Calculated properties

Compound & Symmetry & System & Functional & Remark & Formation enthalpy [eV atom⁻¹] & expt. \\
\hline
Ag2ClF2 & Fddd & - & r2SCAN+D3(BJ)-ATM & - & -1.04 & - \\
intermetallic Ca₂Mg₃InZn₈ & P-4m2, tetragonal & - & PET-MAD-S 1.6 (machine-learned potential) & - & -0.23 & - \\
PbBi2Po4 & R-3m & sheet, 1 layer & PET-MAD-S 1.6 (machine-learned potential) & doubtful: it includes the strain energy of another functional's geometry & -0.12 & - \\
YWN₃ (yttrium tungsten nitride) & Cmcm, orthorhombic & - & PET-OMAD-S (machine-learned potential) & - & -1.11 & - \\
NaBaSrO6I & F-43m & - & MACE-MPA-0 (machine-learned potential) & - & -1.95 & - \\
B1 InAs & - & - & HSE06 & doubtful: it includes the strain energy of another functional's geometry & -0.09 & InAs (F-43m): formation enthalpy = -58.6 kJ/mol, or -0.304 eV/atom (298 K) \\
intermetallic Ti₈AgPdZn₂ & I4/mmm, tetragonal & - & optB88-vdW & doubtful: it includes the strain energy of another functional's geometry & -0.21 & - \\
HfTiCr₆C₄N₄ & P-1, triclinic & - & PBEsol & doubtful: it relaxed to a cell whose proportions differ from the given one's by over 8% & -0.50 & - \\
intermetallic TiNi₃Zn₂ & P4/mmm, tetragonal & - & r²SCAN & - & -0.30 & - \\
intermetallic LaIr₂PdAl₄ & R-3m, rhombohedral & - & PBEsol & - & -0.79 & - \\
BaSrIn4P4 & P2/m & - & r²SCAN & - & -0.76 & - \\
TlMnSbI6 & P312 & - & HSE06 & - & -0.72 & - \\
intermetallic Sr₂Au₂Bi & P4/mbm, tetragonal & - & r2SCAN+SOC & - & -0.81 & - \\
intermetallic IrCo₉ & P-6m2, hexagonal & - & LDA & doubtful: it includes the strain energy of another functional's geometry & 0.06 & - \\
Zr₆RuInSi (zirconium ruthenium indium silicide) & P-6, hexagonal & - & BLYP & - & -0.41 & - \\
Al2SnI6 & R3 & - & SOGGA11 & doubtful: it includes the strain energy of another functional's geometry & -0.51 & - \\